Crystal & Space group & Case & Method & Remark & Equilibrium activation energy Q for diffusion via C vacancies in the W-rich limit, measured from its lowest-energy site [eV] & Activation energy for C-vacancy-mediated diffusion at equilibrium under C-rich conditions, referenced to the most stable site [eV] \\
\hline
WC & No. 187 & cadmium impurity atoms dissolved, chemical-potential range limited by precipitation of the pure elements or by vacancies forming spontaneously, without other compounds as competing phases & PBEsol on r2SCAN geometries & the same calculation in r2SCAN missed its lab check; this route is in doubt & 8.98 & 10.46 \\